With r2SCAN, we obtain for the Cd₂ZnWO₆(010) surface in P2₁/c, #14 (5.5 Å film) an ionization potential of 6.59 eV.

With PBEsol, we obtain for the Na₃LaCl₆(112̄0) surface in R3̄, #148 (7.0 Å film) an ionization potential of 6.98 eV.

Calculations on the Ca₂MgO₃(112̄0) surface in P3̄m1, #164 (6.5 Å film) with r2SCAN yield an ionization potential of 4.08 eV.

Calculations on the (10-10) surface of In2S in P31m (17.1 Å film) with LDA yield an ionization potential of 4.37 eV.

Calculations on the MoSi₂O₆(001) surface in C2/c, #15 (7.3 Å film) with PBEsol yield an ionization potential of 6.10 eV.

Calculations on a sheet of HfW2O8 in P-3m1 (2 layers) with rVV10 yield an ionization potential of 9.03 eV.

With r²SCAN+SOC, we obtain for the ordered In₀.₅Al₀.₅Te(112̄0) surface in R3m, #160 (10.1 Å film) an ionization potential of 4.82 eV.

Calculations on the Al₂BPAs₂(112̄0) surface in P3m1, #156 (9.4 Å film) with vdW-DF yield an ionization potential of 4.88 eV.

With LDA, we obtain for the CdZn₂STe₂(112̄0) surface in P3m1, #156 (8.5 Å film) an ionization potential of 5.65 eV.

Calculations on the (311) surface plane of thorium disulfide (ThS₂) in Fm3̄m, #225 (11.9 Å film) with r²SCAN+rVV10 yield an ionization potential of 5.69 eV.

Calculations on the Sr₂CN₂F₂(112̄0) surface in P3̄m1, #164 (4.0 Å film) with PBEsol yield an ionization potential of 4.65 eV.

Calculations on the Ag₄TeO₅(001) surface in I4/m, #87 (3.9 Å film) with r²SCAN+SOC yield an ionization potential of 6.02 eV.